According to r2SCAN+rVV10, a single W adatom on graphene with its in-plane lattice constant expanded by 1.5% in both directions (remark: functionals disagree on its spin) has a shortest adatom–C bond length at the saddle point of the hop with the lowest activation energy of 2.31 angstrom, a vertical distance above the clean surface's outermost atom at the saddle of the minimum-barrier hop of 2.37 angstrom, a q_Bader(TS), lowest-barrier hop of 0.37 e and a size of the adatom's Hirshfeld spin moment at the activated state of the easiest hop of 5.06 μB.